First-principles data

N12 run on VGe2I6 in C2/m finished: direction-averaged hole mass mh (harmonic mean) = 1.417 m_e, highest spin magnetic moment among all atomic sites = 2.575 Bohr magnetons
r2SCAN run on wolframite-type ScNbO4 in P2/c, +1% biaxial strain in the (001) plane finished: energy relative to the unstrained structure = 2.154 meV per atom, direction-averaged in-plane stress σip (positive for tension) = 2.928 GPa
HSE06 run on MgZr2Zn in P4mm finished: calculated bandgap = 0.00 eV
PET-OMat-S (machine-learned potential) run on tetragonal CaAuZn3 in I4mm, No. 107 finished: stiffness matrix element C44 = 18.81 GPa, ν_VRH = 0.401, isotropic aggregate VP = 3.242 km/s, S-wave velocity of the polycrystalline material = 1.320 km/s, θD from elastic constants = 163.9 K
LDA run on MgZn3S2Se2 in R3m, -0.5% uniaxial strain along [0001] finished: mean atomic volume = 20.9 A^3/atom
LDA run on monoclinic ordered Hf0.5Ti0.5Se2 in P2/m, No. 10, biaxially strained by -2% in the (100) plane finished: calculated bandgap = 0.00 eV
PET-OMAD-S (machine-learned potential) run on AgPtPd2 in P4/mmm finished: B0 = 185 GPa
vdW-DF3-opt2 run on Ru3PtGeSi3 in P4mm (remark: doubtful: it includes the strain energy of another functional's geometry) finished: heat of formation = -0.38 eV atom⁻¹
HSE06 run on Si3Ge2Sn in I-4m2, -1.2% uniaxial strain along [001] finished: calculated bandgap = 0.70 eV
PET-MAD-S 1.6 (machine-learned potential) run on tetragonal Zr8Pd in I4/mmm, No. 139 (remark: without LO-TO splitting) finished: ω_max(Γ) = 178 cm-1
HISS run on orthorhombic Co4CuAgAl2 in Cmmm, No. 65 finished: mean atomic volume = 13.5 A^3/atom
HISS run on In2Ga4AlP7 in Imm2, -1% uniaxial strain along [100] finished: calculated bandgap = 2.40 eV
PBEsol run on tetragonal KAuC2 in P42/mmc, No. 131, biaxially strained by +1.2% in the (001) plane finished: static εr = 9.8
r2SCAN run on BaPd2Ge in R-3m finished: mean atomic volume = 23.5 A^3/atom
M05 run on OsRuFe2P8 in C2/m finished: calculated bandgap = 1.89 eV
r²SCANh run on hexagonal NaCaLuH6 in P-6, No. 174, biaxially strained by -0.5% in the (0001) plane finished: calculated bandgap = 4.26 eV